wolframite InTaO4 (P2/c), neutral Cu interstitial, 24-atom cell, from the pure elements / PBE / E_form 3.81 eV
titanium orthosilicate (P-6m2), neutral Si vacancy defect (VSi), 36-atom cell, from the pure elements / MACE-MPA-0 (machine-learned potential) / E_form 15.66 eV
Li6AgZn (R-3m), neutral Ag on the Zn site (AgZn), 32-atom cell, from the pure elements / r2SCAN+SOC (remark: doubtful: it includes the strain energy of another functional's geometry) / E_form -0.14 eV
GaAl5N3As3 (P3m1), neutral N vacancy (site 2 of 3), 48-atom cell, from the pure elements / PBEsol / E_form 2.96 eV
Hf2Pt2S7Se (P1), neutral Hf self-interstitial (Hf(i)), 24-atom cell, from the pure elements / PBE+D3(BJ) / E_form -2.13 eV
MgHgZn3S5 (Cm), neutral Zn vacancy (site 1 of 3), 30-atom cell, from the pure elements / MACE-MPA-0 (machine-learned potential) / E_form 3.63 eV
LaScNb2O8 (I-4), neutral Nb vacancy defect (VNb) (site 1 of 2), 24-atom cell, from the pure elements / PBE / E_form 15.46 eV
MoCr3B4 (Amm2), neutral Cr vacancy defect (VCr) (site 2 of 2), 24-atom cell, from the pure elements / r2SCAN (remark: doubtful: it includes the strain energy of another functional's geometry) / E_form 2.16 eV
alpha′-Ag3In, neutral O interstitial defect (O(i)), 32-atom cell, Ag-rich / LDA (remark: doubtful: it includes the strain energy of another functional's geometry) / E_form -1.32 eV
D022 zirconium trialuminide, neutral Zr vacancy defect (VZr), 36-atom cell, Al-rich / PBE / E_form 1.04 eV
InGaAlP3 (P3m1), neutral Al vacancy defect (VAl) (site 2 of 2), 36-atom cell, from the pure elements / PET-OMat-S (machine-learned potential) / E_form 4.76 eV
MgZn2S3 (P3m1), neutral S vacancy (next to 4 Zn), 24-atom cell, from the pure elements / PBEsol / E_form 3.75 eV
MoPBr, neutral P-on-Br antisite in a sheet, 36-atom cell, from the pure elements / r2SCAN / E_form 0.10 eV
ZrW2 (Fd-3m), neutral W vacancy defect (VW), 24-atom cell, W-rich / MACE-MPA-0 (machine-learned potential) / E_form 3.34 eV
CuInSe2 (P-4m2), neutral Cu interstitial, 32-atom cell, from the pure elements / r2SCAN / E_form 1.96 eV
Pb2TiNbO6 (P4/mmm), neutral Ti on the Pb site (TiPb), 30-atom cell, from the pure elements / MACE-MPA-0 (machine-learned potential) / E_form -1.60 eV
ordered Ga0.5Al0.5Ni (Fm-3m), neutral Al on the Ni site (AlNi), 32-atom cell, from the pure elements / PET-OMat-S (machine-learned potential) / E_form 1.49 eV
FeMn (Pm-3m), neutral Fe vacancy defect (VFe), 32-atom cell, Fe-rich / PBEsol / E_form 2.18 eV
K2TaNbO6 (P4/mmm), neutral K vacancy defect (VK), 30-atom cell, from the pure elements / SevenNet-l3i5 (machine-learned potential) / E_form 3.91 eV
TiTaAlC (P-3m1), neutral Ta vacancy defect (VTa), 32-atom cell, from the pure elements / PBE (remark: doubtful: it includes the strain energy of another functional's geometry) / E_form 3.86 eV
ordered GaAs0.75P0.25 (Cm), neutral P on the As site (PAs) (site 3 of 3), 32-atom cell, from the pure elements / PBEsol+D3 (remark: doubtful: it includes the strain energy of another functional's geometry) / E_form -0.15 eV
GeSi5C6 (P3m1), neutral Ge-on-Si antisite (site 4 of 5), 48-atom cell, from the pure elements / PET-OMAD-S (machine-learned potential) / E_form 1.34 eV
CsRbH2 (R-3m), neutral Cs vacancy, 28-atom cell, from the pure elements / PET-MAD-S 1.6+D3(BJ) (machine-learned potential) / E_form 2.24 eV
ordered Sc0.6Al0.4N (R-3m), neutral Sc vacancy defect (VSc) (site 1 of 2), 40-atom cell, from the pure elements / PBE (remark: doubtful: it includes the strain energy of another functional's geometry) / E_form 8.96 eV